Computed values

Q: What does r²SCAN+rVV10 give for ReClF3 in P4/nmm?
A: The density is 5.46 g/cm³ and the cohesive energy is 4.20 eV/atom.

Task: estimate the r2SCAN result for Be3Cu2Zr in Cmmm.
Answer: density 5.87 g/cm³, energy above competing phases 27 meV/atom, cohesive energy 4.36 eV/atom and states at Fermi level 0.46 per eV per atom

Q: What does r2SCAN give for Cr2P in P-62m (non-spin-polarized)?
A: The density is 6.60 g/cm³, the cohesive energy is 3.60 eV/atom and the states at Fermi level is 1.168 per eV per atom.

Task: estimate the r²SCAN+U result for dolomite-type MnSnB2O6.
Answer: density 4.77 g/cm³ and energy above competing phases -31 meV/atom
In the lab, it shows a density of 4.73 g/cm³ (tusionite, dolomite type, measured specific gravity).

Task: estimate the r²SCAN+U result for WMnO5 in P-1.
Answer: density 7.22 g/cm³

Q: What does PBE give for CrClF in Pmmn?
A: The density is 2.53 g/cm³, the energy above competing phases is 163 meV/atom and the cohesive energy is 3.78 eV/atom.

Task: estimate the r²SCAN+rVV10 result for Ge5Sb4I10 in P-3m1.
Answer: density 5.28 g/cm³, energy above competing phases 27 meV/atom and cohesive energy 2.65 eV/atom

Task: estimate the r²SCAN+U result for MoAlBeO4 in Pnma.
Answer: density 4.87 g/cm³ and energy above competing phases -15 meV/atom

Q: What does PBE give for Ir11Ta7Ti2 in P4/mmm?
A: The density is 18.37 g/cm³, the energy above competing phases is 40 meV/atom, the cohesive energy is 8.03 eV/atom and the states at Fermi level is 0.82 per eV per atom.

Q: What does r2SCAN give for BeNiSi in Pnma?
A: The density is 4.23 g/cm³, the cohesive energy is 4.66 eV/atom and the states at Fermi level is 0.236 per eV per atom.

Task: estimate the rev-vdW-DF2 result for LiTlO in R-3m.
Answer: density 8.01 g/cm³ and energy above competing phases 15 meV/atom

Task: estimate the r²SCAN+rVV10 result for SnTiMn2 in Fm-3m.
Answer: density 7.18 g/cm³, energy above competing phases -43 meV/atom, cohesive energy 4.08 eV/atom and states at Fermi level 0.62 per eV per atom

Task: estimate the r2SCAN result for Be2Mg3Si5N10 in P1.
Answer: density 3.19 g/cm³ and cohesive energy 5.51 eV/atom

Q: What does PBE give for BiCaLi in P-62m?
A: The density is 5.29 g/cm³, the energy above competing phases is 3 meV/atom and the cohesive energy is 2.83 eV/atom.

Q: What does r2SCAN give for CeRaF6 in R-3m?
A: The density is 5.69 g/cm³, the energy above competing phases is 71 meV/atom and the cohesive energy is 5.36 eV/atom.

Task: estimate the r2SCAN result for ZrPbO4 in P-421m.
Answer: density 8.09 g/cm³ and cohesive energy 5.63 eV/atom

Task: estimate the r²SCAN+U result for SnFeF4 in I4.
Answer: density 3.33 g/cm³

Q: What does r2SCAN give for LiBrF6 in Fm-3m?
A: The density is 2.81 g/cm³, the energy above competing phases is 53 meV/atom and the cohesive energy is 2.50 eV/atom.

Task: estimate the r²SCAN+rVV10 result for TiIn2Cl6 in Fm-3m.
Answer: density 3.59 g/cm³, energy above competing phases 2 meV/atom and cohesive energy 3.56 eV/atom

Task: estimate the r2SCAN result for MnCrAsO6 in P312.
Answer: density 5.47 g/cm³, energy above competing phases 19 meV/atom and cohesive energy 4.81 eV/atom

Q: What does r2SCAN give for Al4SrBaO8 in Imm2?
A: The density is 3.96 g/cm³, the energy above competing phases is -14 meV/atom and the cohesive energy is 6.26 eV/atom.

Q: What does r²SCAN+U+rVV10 give for TlFeO4H3 in P1?
A: The density is 5.38 g/cm³ and the energy above competing phases is 98 meV/atom.

Q: What does r2SCAN give for P2Se3 in I213?
A: The density is 2.28 g/cm³, the energy above competing phases is 89 meV/atom and the cohesive energy is 2.87 eV/atom.

Q: What does r2SCAN give for Au3Mn4Y in P4/mmm?
A: The density is 10.66 g/cm³, the energy above competing phases is 42 meV/atom, the cohesive energy is 3.87 eV/atom and the states at Fermi level is 0.37 per eV per atom.